DFT results

Formula & Symmetry & Theory & Result & expt. \\
\hline
Rb3Y3PuTe8 & R-3m & r2SCAN+rVV10 & energy above hull (E$_{hull}$) 44 meV/atom; cohesive energy 4.15 eV/atom; density 5.09 g cm⁻³; DFT+SOC formation energy -1.529 eV/atom & - \\
Zr$_3$Ti$_2$Ni$_3$ & P6$_3$/mcm & DFT (r2SCAN) & average QTAIM atomic volume of Zr 17.0 Å^3; average QTAIM atomic volume of Ti 11.2 Å^3; average QTAIM atomic volume of Ni 19.7 Å^3 & - \\
AsPS$_3$ & Ima2 & r2SCAN+rVV10 & effective mass of holes in the b direction 0.78 mₑ; hole eff. mass (a direction) 1.0 mₑ; c-axis hole mass m$_h$,c 1.8 mₑ & - \\
Sr$_2$SnS$_5$ & P2$_1$2$_1$2 & hybrid DFT (HSE06) & calculated electronic band gap 2.3 eV & Sr2SnS5 (monoclinic): band gap = 2.38 eV \\
K2PbHgBr6 & R3 & r2SCAN+rVV10 & average electron effective mass 0.45 mₑ & - \\
BaCo2Ga6Al3 & P6/mmm & DFT (r2SCAN) & average interband ε₂ between 800 and 2500 nm 17 & - \\
Ca$_2$Pd$_5$In & I4/mmm & DFT (r2SCAN) & number of 4d electrons per palladium atom in filled states 9.5; mean energy of the filled palladium 4d states measured from the Fermi level -2.64 eV; number of 5s electrons per indium atom in filled states 1.2; mean energy of the filled indium 5s states measured from the Fermi level -6.18 eV; number of 5p electrons per indium atom in filled states 2.5; mean energy of the filled indium 5p states measured from the Fermi level -2.61 eV & - \\
Sr$_2$CuSbP & Cmc2$_1$ & hybrid DFT (HSE06) & calculated electronic band gap 0.0 eV & - \\
Sc$_3$RuIr$_2$ & P$\bar{3}$m1 & DFT (r2SCAN) & ρλ along the worst axis 11.8 ×10⁻¹⁶ Ω m² & - \\
Y$_2$MgPt$_4$Ga$_3$ & P$\bar{4}$m2 & DFT (r2SCAN) & V$_{zz}$(Y) 4.53 ×10²¹ V/m²; (V$_{xx}$ − V$_{yy}$)/V$_{zz}$ at the Y site 0.10; V$_{zz}$(Mg) -0.97 ×10²¹ V/m²; (V$_{xx}$ − V$_{yy}$)/V$_{zz}$ at the Mg site 0.00; size of the Mg NMR quadrupolar coupling C$_Q$ 4.69 MHz; highest ν$_{NQR}$(Mg) 1.41 MHz & - \\
BaBiO$_2$F & P2$_1$/m & DFT (r2SCAN) & cell volume per atom 22 Å³/atom & - \\
CsBiCuF6 & P1 & r2SCAN+U & net spin moment 0.1 Bohr magnetons per atom & - \\
TiNiGa & P63/mmc & DFT (r2SCAN) & ΔH$_f$ -0.6 eV/atom & - \\
Ba$_{17}$Ca$_{12}$ & I$\bar{4}$3m & DFT (r2SCAN) & density 2.78 g cm⁻³ & - \\
C$_{32}$H$_{30}$N$_{10}$O$_4$S$_2$ & P$\bar{1}$ & r2SCAN+rVV10 & distance between the nearest hydrogen and nitrogen atoms 1.01 angstrom; distance between the nearest carbon and hydrogen atoms 1.08 angstrom; distance between the nearest carbon and nitrogen atoms 1.33 angstrom; distance between nearest carbon atoms 1.34 angstrom; distance between the nearest oxygen and sulfur atoms 1.44 angstrom & - \\
UHfN$_2$ & R$\bar{3}$m & DFT (r2SCAN) & ΔH$_f$ -1.8 eV/atom & - \\
Sr2Fe2O5 & Pbam & r2SCAN+U & V$_{zz}$(Sr) -3.14 ×10²¹ V/m²; (V$_{xx}$ − V$_{yy}$)/V$_{zz}$ at the Sr site 0.35; size of the Sr NMR quadrupolar coupling C$_Q$ 23.1 MHz; highest ν$_{NQR}$(Sr) 3.82 MHz; V$_{zz}$(Fe) 4.55 ×10²¹ V/m²; (V$_{xx}$ − V$_{yy}$)/V$_{zz}$ at the Fe site 0.68 & - \\
W$_2$CoIr$_5$ & Amm2 & DFT (r2SCAN) & net spin moment 0.0 Bohr magnetons per atom & - \\
Rb$_4$AgAuP$_2$ & C2/m & r2SCAN+rVV10 & ΔH$_f$ -0.5 eV/atom & - \\
C$_9$H$_{10}$ClNO$_3$ & Cc & r2SCAN+rVV10 & hole eff. mass (3° from bc-plane normal) 2.9 mₑ; effective mass of holes at 3° to the c-axis 6.6 mₑ & - \\
KPSeS$_2$ & Immm & r2SCAN+rVV10 & ΔH$_f$ -0.7 eV/atom & - \\
CaAcAl3O7 & P21 & DFT (r2SCAN) & hole band mass in a direction inclined at 20° to [100] 6.0 mₑ; effective mass of holes at 20° to the ab-plane normal 9.2 mₑ; effective mass of holes in the b direction 11 mₑ & - \\
MoPt$_6$In & P4/mmm & DFT (r2SCAN) & distance between the nearest molybdenum and platinum atoms 2.75 angstrom; distance between nearest platinum atoms 2.75 angstrom; distance between the nearest platinum and indium atoms 2.81 angstrom & - \\
HfNi$_4$Pd & F$\bar{4}$3m & DFT (r2SCAN) & mean combined spin moment of each Ni atom and the polarization it induces 0.30 μ_B & - \\